First-principles data

Task: estimate the r2SCAN result for YPd₂Al₅ in Immm.
Answer: calculated energy band gap 0.00 eV

Task: estimate the HSE06 result for BiNpF in C2/m.
Answer: calculated energy band gap 0.00 eV

Q: What does HSE06 give for K2PmSmTe4 in P2/m (remark: 4f levels left out)?
A: The calculated energy band gap is 1.86 eV.

Task: estimate the HSE06 result for PtGeTe in P213.
Answer: calculated energy band gap 0.50 eV

Q: What does HSE06 give for BaNi₂Sc₈O₁₅ in Cmc2₁?
A: The calculated energy band gap is 5.32 eV.

Task: estimate the HSE06 result for Li₂SrIrF₈ in P1̄.
Answer: calculated energy band gap 2.50 eV

Task: estimate the HSE06 result for K₂AgYCl₆ in P2₁/c.
Answer: calculated energy band gap 5.21 eV

Task: estimate the r2SCAN result for Ni₂PtIn in P4/mmm.
Answer: calculated energy band gap 0.00 eV